Computed values

Formula, Space group, Method, mh* (harmonic average over directions) [m0]
Al4S4TeSe, Cm, TASK, 0.410